Calculated properties

| Compound | Space group | Case | Method | Remark | Isotropic ²⁷Al HFCC [MHz] | b(²⁷Al) = (A∥ − A_iso)/2 [MHz] |
|---|---|---|---|---|---|---|
| alpha-Al2O3 | R-3c | C–C complex (C_O–C_O), charge 0, spin 1, about C1 symmetry, nucleus: Al with 5 O at 1.86 to 2.06 Å, 3.28 Å from the atom with the most spin | HSE06 hybrid DFT | the isotropic part lacks core polarization | 30.5 | 4.08 |
| wurtzite AlN | P63mc | Tc on Al's site, charge +1, spin 1/2, about Cs symmetry, nucleus: Al with 4 N at 1.86 to 1.95 Å, 2.93 Å from the atom with the most spin | PBEsol on HSE06 geometries | the isotropic part lacks core polarization | 34.8 | 2.52 |